DFT-PBEsol predicts that Ag1 Al1 Sc1 (space group P6̄2c) has a computed band gap of 0.00 eV.
HISS gives Np1 O1 Se1 (space group P4/nmm) a largest spin moment on one atom of 2.803 μB.
DFT (r2SCAN) gives Pb substituting for Ir in Ca5Ir3O12 (space group P-62m) (1 in 6) a lattice constant a of 9.414 Å, a lattice constant c of 3.227 Å, a mean distance from the doped site to its 6 nearest neighbours of 2.190 Å and a change in volume per atom of 2.114 %.
GAM gives As1 Rh1 Zr1 (space group F4̄3m) a bulk modulus of 129 GPa.
PET-OMat-S (machine-learned potential) gives Ag1 Co1 La2 (010) (space group P2₁/m) (d_slab = 4.5 Å) a surface energy of 0.64 J/m².
DFT-PBEsol predicts that Co1 In1 Mg3 (space group P4/mmm) (remark: doubtful: the cell and its end members may not have kept one structure) has an energy of mixing from CoIn4 and CoMg4 in the Pm-3m structure of -67.29 meV/atom.
SOGGA gives La4 Ni1 Pd2 Pt1 (space group Pmm2) a volume of 23.5 Å³ per atom.
DFT-PBEsol gives a neutral Al vacancy (V_Al) in Al1 Co2 Ga1 Ni2 Ti2 (space group P4̄m2) (32-atom supercell) a density of states within about 0.4 eV of the Fermi level of 0.856 states/eV per atom, a spin polarisation near the Fermi level of -0.18 %, a net spin moment of the cell of 0.594 μB and a largest spin moment on one atom of 0.077 μB.
DFT (LDA) predicts that a neutral Sn vacancy (site 3 of 3) in Ni2InSn (space group Pmm2) (24-atom cell) has a density of states within about 0.4 eV of the Fermi level of 0.568 states/eV per atom.
DFT-PBEsol predicts that gallium(III) arsenate (110) (space group C222₁) (d_slab = 10.0 Å) has a surface energy of 0.64 J/m².
r2SCAN+rVV10 predicts that a neutral Ni vacancy (site 2 of 3) in VNi5 (space group Cmmm) (36-atom cell) has a density of states within about 0.4 eV of the Fermi level of 1.072 states/eV per atom.
DFT-PBEsol gives the (110) surface of NaTl2AlF6 (space group Fm-3m) (5.9 Å film) an ionization potential of 6.88 eV.
DFT-PBEsol predicts that CrBO4 (space group I-4) has an elastic constant C44 of 22.17 GPa, a largest spin moment on one atom of 0.766 μB, a Poisson's ratio (Hill average) of 0.139, a longitudinal speed of sound in a polycrystal of 4.899 km/s, a transverse speed of sound in a polycrystal of 3.172 km/s and an elastic Debye temperature of 444.3 K.
hybrid DFT (HSE06) gives O incorporated on the N sublattice (O_N) (site 3 of 3) in C1 N3 Nb2 Ti2 (space group P4mm) (1-in-12 replacement) a substitution energy of -1.05 eV.
PBEsol+SOC gives ordered PuSb₀.₅P₀.₅ (space group P4/mmm) a density of states within about 0.4 eV of the Fermi level of 2.599 states/eV per atom, a largest spin moment on one atom of 4.565 μB and a largest orbital moment on one atom, in size of 3.087 μB.
hybrid DFT (HSE06) predicts that the neutral H interstitial (Hᵢ) in B2 Ca1 O6 Sn1 (space group R3̄) (40-atom host supercell, chemical potentials taken from the elemental phases) (remark: doubtful: it includes the strain energy of another functional's geometry) has a defect formation energy of 2.11 eV.
DFT-PBEsol predicts that InGa3P2As2 (space group P-4m2) has a computed widest gap near the Fermi level of 0.631 eV and a computed gap between filled and empty levels of 0.631 eV.
LDA+U predicts that Sr2NiF6 (space group P-3m1) has a volume of 11.9 Å³ per atom.
In the lab, undoped MgSe (zincblende, F-43m) shows a band gap of 4.0 eV. DFT (r2SCAN) predicts that Si incorporated on the Mg sublattice (Si_Mg) in zinc blende magnesium selenide (3.7% Si doping) (remark: doubtful) has a computed widest gap near the Fermi level of 1.558 eV.
PBEsol+DMFT gives Fe9 Hf1 Zr2 (space group R3̄m) a largest lasting moment of a d shell in the paramagnet of 1.314 μB, a largest instantaneous moment of a d shell of 2.150 μB and a mass enhancement of the quasiparticles of 2.598.
DFT (r2SCAN) gives a neutral F interstitial in AgHgF6 (space group P-1) (32-atom cell) a largest shift of a host atom of 1.883 Å.
hybrid DFT (HSE06) gives Au3 Cu1 Pd2 Sn6 (110) (space group C2/m) (d_slab = 12.3 Å) (remark: doubtful: it includes the strain energy of another functional's geometry) a surface energy of 0.84 J/m².
HISS predicts that Pb7 S6 Se2 Sn1 (space group P1̄) has a computed widest gap near the Fermi level of 0.810 eV and a computed gap between filled and empty levels of 0.810 eV.
hybrid DFT (HSE06) predicts that a (100)-oriented slab of Fe4 Ni5 Pd4 (~9 Å thick, indexed on the ordered crystal's axes, outermost Fe replaced by Mn) (remark: doubtful: the cells may be in different spin or electronic states, so their differences needn't come from the stated change) has a work function of 4.20 eV.
DFT (r2SCAN) gives KScSeS (space group C2/m) a volume of 24.6 Å³ per atom.
DFT-PBEsol gives Bi substituting for Sn in a sheet of HfSn2S6 (1 in 8) a work function of 6.55 eV.
DFT (r2SCAN) predicts that Ge2 Ni1 Zr1 (space group P4/nmm) has a lattice constant a of 3.796 Å and a lattice constant c of 8.974 Å.
evGW0@r2SCAN gives B5N2PAs2 (space group Cm) a computed widest gap near the Fermi level of 1.448 eV and a computed gap between filled and empty levels of 1.448 eV.
vdW-DF-cx gives Bi substituting for Sn (site 1 of 3) in Sr2MgGa3Sn4 (space group C222) (1 in 12) (remark: doubtful: it includes the strain energy of another functional's geometry) a substitution energy of 0.25 eV.
DFT-PBEsol predicts that a neutral Fe-on-vanadium antisite defect (Fe_V) in Fe1 Ir1 V6 (space group Pm3̄) (32-atom supercell) has a density of states within about 0.4 eV of the Fermi level of 0.867 states/eV per atom, a spin polarisation near the Fermi level of 1.17 %, a net spin moment of the cell of 1.099 μB and a largest spin moment on one atom of 1.039 μB.
vdW-DF2 gives a neutral Li interstitial in K6O2ClBr (space group Cmmm) (30-atom cell, from the pure elements) (remark: doubtful: it includes the strain energy of another functional's geometry) a defect formation energy of 0.11 eV.
r2SCAN+D3(BJ)-ATM predicts that a neutral N vacancy (Vac_N) (site 4 of 5) in N5 Nb1 Ta2 V2 (space group P3m1) (40-atom host supercell, chemical potentials taken from the elemental phases) has a defect formation energy of 4.65 eV.